Calculated properties

At the LAK on r2SCAN geometries level, a Ga atom (bonded to 6 O; 3.35 Å from the defect) at interstitial H (charge -1; as H on metal; nearest metals Ga at 1.5 Å, Zn at 2.2 Å, Ga at 2.7 Å, Ga at 3.0 Å and Ga at 3.3 Å) in amorphous Ga-Zn oxide (Ga:Zn = 5:1) (remark: such values missed their lab check; a learned potential made the glass; usually not the lowest form at this charge; includes a lasting rearrangement of the glass) shows a nuclear quadrupole coupling constant C_Q of ⁷¹Ga of 23.9 MHz.